compound; case; method; remark; result
N at the Cu/rock-salt TaN coincidence interface (Cu(111) ∥ TaN(111), Ta-terminated); most energetically favourable site, 1 impurity atom per 0.72 nm², cell matching 13:9, misorientation 13.9°, strain on TaN -2.3%/-2.3%; DFT-r2SCAN; "an idealized interface, with no sites tried inside the TaN; the partner has distorted"; "shortest N-Cu distance from the solute 1.96 Å; shortest N-Ta distance from the solute 2.05 Å; shortest N-N distance from the solute 2.56 Å; Bader charge of the N solute -1.52 e; Voronoi volume of the N solute 9.0 Å³"
conversion of surface-bound CH3CH2OH to surface-bound CH2CH2OH and one H adatom on Rh(111) with acac preadsorbed at an areal density of 1.9 nm⁻²; 1.57 nm² cell, acac: acetylacetonate; RPBE//rev-vdW-DF2; not checked against measurements; reaction energy (each species adsorbed separately) 0.40 eV
fluorinated rutile SnO2(110) surface with F coverage of 9.3 nm⁻²; reaction Sn(OiPr)* + F* + iPrOH(g) → Sn(OiPr)2* + HF(g) at a top Sn atom (originally bonded to 5 O and 1 F), 1.29 nm² slab cell; rev-vdW-DF2//r²SCAN+rVV10; "not checked against measurements; a state may be metastable; sensitive to the slab's thickness"; reaction energy of the ligand's uptake 1.77 eV
gas-phase formation of Ta(OH)2Cl3 and HCl from Ta(OH)Cl4 and H2O by protonolysis; -; ωB97X-D3(BJ); -; "activation entropy at 298 K and 1 bar (from separated reactants, singlet path) -153.1 J/(mol K); zero-point contribution to the activation enthalpy (from separated reactants, singlet path) -3.3 kJ/mol"